Computed values

When LaZnIn4 [P21/m] is calculated with r2SCAN, the partial DOS of La 5d states at EF per eV and La atom is 0.62, the partial DOS of La 4f states at EF per eV and La atom is 0.17, the partial DOS of Zn 3d states at EF per eV and Zn atom is 0.011, the partial DOS of In 5s states at EF per eV and In atom is 0.096 and the partial DOS of In 5p states at EF per eV and In atom is 0.28.

When BiNiSbO6 [P42nm] is calculated with HSE06, the theoretical minimum direct band gap is 1.41 eV and the bandgap calculated with spin–orbit coupling (SOC) is 1.41 eV.